Within MS-PBEl, an isolated sheet of TiSTe [R-3m] (2 layers) (remark: doubtful) is found to have a work function Φ of 4.9 eV.
Zr2ScN3 (10-10) [P-3m1] (8.3 Å film) was studied in r2SCAN+SOC, where its work function Φ equals 4.0 eV.
Within HISS, the (001) surface of LaCo4B4 [P42/n] (3.8 Å film) is found to have a work function Φ of 4.1 eV.
Cr4W (110) [I4/m] (4.6 Å film) was studied in PBEsol, where its work function Φ equals 4.0 eV.
Within PBEsol, Sc2TeS (11-20) [P63/mmc] (7.6 Å film) is found to have a work function Φ of 3.4 eV.
GaInZn2Sr (100) [I4mm] (8.8 Å film) was studied in r2SCAN+SOC, where its work function Φ equals 3.6 eV.
The (010) surface of Sr4Ca3Zn2 [C2/m] (8.5 Å film) was studied in WC, where its work function Φ equals 1.2 eV.
The (10-10) surface of La3Pd2NiSn3 [P-62m] (13.1 Å film) was studied in HSE12s, where its work function Φ equals 2.7 eV.
A (11-20) film of CaLa2P (about 8 Å thick (on the ordered crystal's own axes), with Mg for the outermost Ca) was studied in PBEsol, where its work function Φ equals 2.8 eV.
PdTa (100) [P4/nmm] (9.8 Å film) was studied in HSE06, where its work function Φ equals 3.9 eV.
Within rVV10, an isolated sheet of AgTa2F12 [P-1] (2 layers) is found to have a work function Φ of 8.9 eV.
NbZr2HfN4 (11-20) [R3m] (4.8 Å film) was studied in PBEsol, where its work function Φ equals 3.5 eV.
Sn2CdAs2 (11-20) [R-3m] (6.1 Å film) was studied in PBEsol, where its work function Φ equals 4.2 eV.
Co2RhNb2 (100) [P4/mbm] (6.7 Å film) was studied in BEEF-vdW, where its work function Φ equals 4.2 eV.
Within rVV10, an isolated sheet of Ta2Hf3Se10 [C2/m] (1 layer) is found to have a work function Φ of 5.3 eV.
NiFeSe4 (001) [P21/c] (11.5 Å film) was studied in PBEsol, where its work function Φ equals 4.8 eV.
Within r2SCAN, ThPo2Br2 (001) [C2/m] (13.5 Å film) is found to have a work function Φ of 5.0 eV.
Within optB88-vdW, the (110) surface of WP2 [C2/m] (8.7 Å film) is found to have a work function Φ of 5.1 eV.
Within optB88-vdW, GeSiC (010) [Cm] (8.3 Å film) (remark: doubtful: the cell may not be fully relaxed) is found to have a work function Φ of 4.6 eV.
Within WC, AuMgBa (101) [P4/nmm] (4.0 Å film) is found to have a work function Φ of 3.1 eV.
Within HISS, the (10-10) surface of La2Pd3Zn6 [P-62m] (6.6 Å film) is found to have a work function Φ of 3.4 eV.
ZnIr4Nb3 (110) [P4/mmm] (10.1 Å film) was studied in HSE06, where its work function Φ equals 4.5 eV.
WTiN (110) [I41md] (8.9 Å film) was studied in LDA, where its work function Φ equals 3.9 eV.
Cu2Ce2Mg (100) [P4/mbm] (3.9 Å film) was studied in rev-vdW-DF2, where its work function Φ equals 3.1 eV.
ReB2-type RuB2 (10-10) [P63/mmc] (10.0 Å film) was studied in MGGAC, where its work function Φ equals 4.9 eV.
In2AuNi2 (100) [P4/mbm] (6.9 Å film) was studied in r2SCAN+rVV10 (remark: doubtful: the k-mesh, or the interpolation on it, may be too coarse), where its work function Φ equals 4.3 eV.
The point defect In(Hf) in a sheet of HfSHBr (1 in 9) was studied in HSE06 (remark: doubtful), where its work function Φ equals 6.9 eV.
The (100) surface of Sc2PdSi2 [P4/mbm] (9.5 Å film) was studied in TM, where its work function Φ equals 3.7 eV.
Within LDA, SnMgSr (100) [Pnma] (4.0 Å film) is found to have a work function Φ of 3.3 eV.
LaMg3 (0001) [P63/mmc] (5.2 Å film) was studied in PBEsol, where its work function Φ equals 3.4 eV.
The (110) surface of Ti3Cu [P4/mmm] (4.0 Å film) was studied in SOGGA, where its work function Φ equals 4.0 eV.
Within r2SCAN, the (110) surface of FeNiZn2 [P4/mmm] (5.5 Å film) is found to have a work function Φ of 4.5 eV.